Computed values

Crystal	System	Method	Remark	Result
amorphous InGaO_x (In/Ga = 1/5)	Ga atom (bonded to 4 O at 1.81 to 1.92 Å), melt-quench model no. 8, without defects	HSE06 on r2SCAN geometries	such values missed their lab check; a learned potential made the glass	quadrupole coupling C_Q of ⁷¹Ga 21.8 MHz
amorphous In-Ga-Zn oxide (In:Ga:Zn = 2:3:1)	Ga atom (bonded to 4 O; 2.40 Å from the defect) at an O vacancy (charge +2; the missing O was bonded to 1 In and 2 Ga; nearest metals Ga at 2.3 Å, Ga at 2.4 Å, In at 2.6 Å, Zn at 2.8 Å and Ga at 3.1 Å)	DFT (r2SCAN)	such values missed their lab check; a learned potential made the glass; includes a lasting rearrangement of the glass	quadrupole coupling C_Q of ⁷¹Ga 16.8 MHz; field-gradient asymmetry η 0.44
amorphous InGaO_x (In/Ga = 1/1)	Ga atom (bonded to 5 O; 3.53 Å from the defect) at an O vacancy holding one H (charge -1; as H on metal; the missing O was bonded to 3 In and 1 Ga; nearest metals Ga at 1.7 Å, In at 2.0 Å, In at 2.4 Å, In at 2.7 Å and In at 2.9 Å)	LAK on r2SCAN geometries	such values missed their lab check; a learned potential made the glass; the structure isn't a minimum in HSE06; it may ionize in a larger cell; metals trap two of the electrons, and in HSE06 such forms are almost never as stable as charge +1	quadrupole coupling C_Q of ⁷¹Ga -20.5 MHz
amorphous Ga-Zn oxide (Ga:Zn = 5:1)	Ga atom (bonded to 5 O; 3.20 Å from the defect) at an O vacancy (charge +2; the missing O was bonded to 3 Ga; nearest metals Ga at 1.8 Å, Ga at 2.0 Å, Ga at 2.4 Å, Ga at 3.2 Å and Ga at 3.2 Å)	DFT (r2SCAN)	such values missed their lab check; a learned potential made the glass	quadrupole coupling C_Q of ⁷¹Ga -18.4 MHz; field-gradient asymmetry η 0.27
amorphous In-Ga-Zn-O (In:Ga:Zn = 2:1:1)	Ga atom (bonded to 4 O; 2.52 Å from the defect) at an O vacancy holding one H (charge -1; as H on metal; the missing O was bonded to 3 In and 1 Zn; nearest metals In at 1.8 Å, In at 2.1 Å, Zn at 2.2 Å, In at 2.3 Å and Ga at 3.2 Å)	DFT (r2SCAN)	such values missed their lab check; a learned potential made the glass; it may ionize in a larger cell; metals trap two of the electrons, and in HSE06 such forms are almost never as stable as charge +1	quadrupole coupling C_Q of ⁷¹Ga 16.6 MHz; field-gradient asymmetry η 0.36
amorphous Ga-Zn oxide (Ga:Zn = 2:1)	Ga atom (bonded to 4 O; 3.83 Å from the defect) at an O vacancy holding two H (charge +2; as one H on metal and a hydroxyl; the missing O was bonded to 2 Ga and 1 Zn; nearest metals Ga at 1.8 Å, Ga at 1.9 Å, Zn at 3.2 Å, Ga at 3.4 Å and Ga at 3.5 Å)	DFT (r2SCAN)	such values missed their lab check; a learned potential made the glass	quadrupole coupling C_Q of ⁷¹Ga 19.7 MHz; field-gradient asymmetry η 0.14
glassy Ga2O3	Ga atom (bonded to 4 O at 1.85 to 1.89 Å), melt-quench model no. 5, without defects	DFT (r2SCAN)	such values missed their lab check; a learned potential made the glass; the sign means little, as η is near 1	quadrupole coupling C_Q of ⁷¹Ga 17.2 MHz; field-gradient asymmetry η 0.96
amorphous In-Ga oxide (In:Ga = 1:2)	Ga atom (bonded to 5 O; 3.26 Å from the defect) at interstitial H (charge -1; as a hydroxyl; nearest metals Ga at 2.5 Å, Ga at 2.6 Å, In at 2.9 Å, In at 3.1 Å and Ga at 3.3 Å)	DFT (r2SCAN)	such values missed their lab check; a learned potential made the glass; it may ionize in a larger cell; metals trap two of the electrons, and in HSE06 such forms are almost never as stable as charge +1	quadrupole coupling C_Q of ⁷¹Ga -14.6 MHz; field-gradient asymmetry η 0.78